formula & system & method & remark & energy required to desorb the volatile reaction product [eV] \\
\hline
α-cristobalite SiO$_{2}$(101) with a surface F concentration of 4.9 × 10¹⁴ atoms/cm² & etch step (*O)SiF3 + H(g) → *OH + SiF3(g) (H• breaking the last Si-O back bond, from the O side; once the site has reacted with 2 HF), lateral cell size: 1.63 nm² & HSE06-D3(BJ)//r2SCAN+rVV10 with a CCSD(T) cluster correction & not checked against measurements; a better way to the gas may need less & 0.47 \\